DFT results

According to HSE06, Ca2CuO3 (dicalcium cuprate) (No. 71) (-3% strain along the [100] axis, no transverse cell relaxation) has a density of electronic states g(E) within roughly 0.2 eV on either side of the Fermi level of 0.086 states/eV per atom, a ΔE vs. the undeformed cell of 6.988 meV/atom and a uniaxial stress (tension positive) of -6.160 GPa. According to PET-OMat-S (machine-learned potential), IrCoLuGe2 (No. 119) has a second-order elastic constant C44 of 61.00 GPa, a Hill-averaged Poisson ratio of 0.307, a longitudinal acoustic velocity (polycrystalline average) of 4.456 km s⁻¹, a shear sound speed (polycrystalline) of 2.352 km s⁻¹ and an elastic Debye temperature θD of 306.9 K. At the PBEsol level, AuPt2Hf (No. 139) (+1% (001) biaxial strain, out-of-plane dimension fixed) shows a lowest optical-branch frequency at the BZ center (negative for an imaginary mode) of 107.9 1/cm. According to HSE06, MgAuCsTe2 (No. 67) ((010) in-plane biaxial strain of +3%) has a calculated E_gap of 2.8 eV. At the SG4 level, HfCu4ZnAl2 (P4/mmm) shows a volume of 14 Å³ per atom. At the LDA level, Sb4O4SeS (No. 6) shows a volume of 20 Å³ per atom. According to HSE06, Cu4Ca2Se3S (No. 8) has a calculated E_gap of 1.9 eV. According to HSE06, Mo4WTa (No. 65) has a lowest optical-branch frequency at the BZ center (negative for an imaginary mode) of 147.2 1/cm. At the PET-MAD-S 1.6 (machine-learned potential) level, LuWN3 (P21/m) shows a GH of 39.84 GPa, a VRH Young's modulus of 99.85 GPa, a Hill-averaged Poisson ratio of 0.253, a longitudinal acoustic velocity (polycrystalline average) of 3.638 km s⁻¹, a shear sound speed (polycrystalline) of 2.092 km s⁻¹ and an elastic Debye temperature θD of 282.9 K. According to CAM-B3LYP+SOC, KTaF6 (potassium hexafluorotantalate(V)) (No. 166) has a calculated E_gap of 11.7 eV. At the LDA level, Mo3TiS4Te4 (No. 156) (+0.5% [11-20] uniaxial strain) shows a density of electronic states g(E) within roughly 0.4 eV on either side of the Fermi level of 0.321 states/eV per atom. According to r²SCAN+rVV10, PbAgBaNaSe4 (No. 82) has a volume of 29 Å³ per atom. At the PBEsol+DMFT level, Al2Ta3Ti3C4 (No. 164) shows a maximum dynamically screened moment of a d shell in the paramagnetic state of 0.000 μ_B, a highest instantaneous on-site magnetic moment of the d electrons of 1.533 μ_B and a quasiparticle mass enhancement of 1.052. At the DD-r²SCANH level, CdCa3O4 (No. 47) ((001) in-plane biaxial strain of -1.5%) shows a calculated minimum vertical band gap of 5.478 eV. According to LDA, IrB2 (iridium diboride) (No. 59) has a heat of formation of -0.1 eV atom⁻¹. At the HSE12s+SOC level, Ti4AgSiN2 (P-6m2) shows a calculated E_gap of 0.0 eV. According to PBEsol, RuHfZr (No. 107) (remark: without LO-TO splitting) has an ω_max(Γ) of 216 1/cm. At the PET-OMat-S (machine-learned potential) level, SnMn2Sr2Ge (No. 74) (remark: not the ground state) shows a GH of 21.30 GPa, a VRH Young's modulus of 52.66 GPa, a highest phonon frequency at q = 0 for the cell used in the calculation of 184.1 1/cm, a Hill-averaged Poisson ratio of 0.236, a longitudinal acoustic velocity (polycrystalline average) of 3.538 km s⁻¹ and a shear sound speed (polycrystalline) of 2.079 km s⁻¹. At the PBEsol+DMFT level, AuMn2Ge (No. 123) shows a maximum dynamically screened moment of a d shell in the paramagnetic state of 3.612 μ_B and a highest instantaneous on-site magnetic moment of the d electrons of 3.745 μ_B. According to r2SCAN, Na2Ge2O5 (sodium digermanate) (No. 12) (constrained to the Na2Ti2O5 lattice) has an average distance from each atom to its closest neighbor of 1.884 Å and a mean Ge-site bond distance (CN = 5) of 1.899 Å. At the PBEsol+DMFT level, Au4Pd4Ge (No. 139) shows a maximum dynamically screened moment of a d shell in the paramagnetic state of 0.014 μ_B, a highest instantaneous on-site magnetic moment of the d electrons of 0.661 μ_B and a quasiparticle mass enhancement of 1.031. At the HSE06 level, SnIn (No. 12) shows a volume of 27 Å³ per atom. According to rVV10, CaOCl (C2/m) (remark: doubtful) has a hole eff. mass (directional harmonic avg.) of 2.346 m₀. At the r²SCANh level, Hg2Mg2Se3Te (P-4m2) (-0.8% biaxial strain in the (100) plane) shows a calculated minimum vertical band gap of 1.066 eV.